Computed values

Compound & Space group & Method & Result \\
\hline
Ag7S2ClF2 & Imm2, #44 & r²SCAN shifted to the HSE06 gap & refractive index at 589 nm for light polarized along a 3.02; n_b(589 nm) 2.56; index of refraction along c at a wavelength of 589 nm 3.00 \\
Sc8CAs3Se4 & R-3m, #166 & r²SCAN & interband ε_2 at 0.5 eV 4.8; interband ε_2 at 0.75 eV 4.7; interband ε_2 at 1 eV 3.8; interband ε_2 at 1.25 eV 3.1; interband ε_2 at 1.5 eV 2.6; interband ε_2 at 2 eV 7.2 \\
Ce5Fe2B6 & R-3m & r²SCAN & R(450 nm) 52 %; R(550 nm) 51 %; R(633 nm) 52 %; R(650 nm) 52 % \\
SrCa2Rh6P6 & Immm, #71 & r²SCAN & absorption cross section per unit volume of a small sphere in water from 400 to 700 nm 20 μm²/μm³; absorption cross section per unit volume of a small sphere in water from 700 to 1350 nm 7.2 μm²/μm³ \\